DFT results

According to DFT (PBEsol), a (001) film of Y6Ru5Ag (about 7 Å thick ({110} on the underlying cubic axes)) has a unit cell dimension a of 4.798 Å, a lattice parameter b of 6.800 Å, a mean nearest-neighbour distance of 2.855 Å and a thickness between the outermost atoms of 5.024 Å.
According to DFT (PBEsol), Ge substituting for Cu in CuAl2O4 (space group Fddd) (1 in 4) has a unit cell dimension a of 8.080 Å, a lattice parameter b of 8.080 Å, a unit-cell parameter c of 8.152 Å, an average distance from the dopant site to its 4 nearest neighbors of 1.805 Å and a relative change in mean atomic volume of 0.917 %.